Computed values

cubic Cu (Fm-3m), interstitial He (He(i)), under 1 bar of He, if no compound forms by r2SCAN (remark: not checked against measurements) -> log10 of the solubility in He atoms per host atom (100 °C) -62.5, log10 of the solubility in He atoms per host atom (400 °C) -37.1, log10 of the solubility in He atoms per host atom (800 °C) -25.4
W (Im-3m), interstitial He, under 1 bar of He, if no compound forms by PBEsol on rescaled r2SCAN geometries (remark: not checked against measurements) -> log10 of the solubility in He atoms per host atom (100 °C) -89.0, log10 of the solubility in He atoms per host atom (400 °C) -51.7, log10 of the solubility in He atoms per host atom (800 °C) -34.5
tetragonal Al2Cu (I4/mcm), interstitial He (He(i)), under 1 bar of He, if no compound forms by RPBE on rescaled r2SCAN geometries (remark: not checked against measurements) -> log10 of the solubility in He atoms per host atom (100 °C) -36.5, log10 of the solubility in He atoms per host atom (400 °C) -23.1, log10 of the solubility in He atoms per host atom (800 °C) -16.8
Mo (Im-3m), interstitial He, under 1 bar of He, if no compound forms by r2SCAN (remark: not checked against measurements) -> log10 of the solubility in He atoms per host atom (100 °C) -78.6, log10 of the solubility in He atoms per host atom (400 °C) -46.0, log10 of the solubility in He atoms per host atom (800 °C) -30.8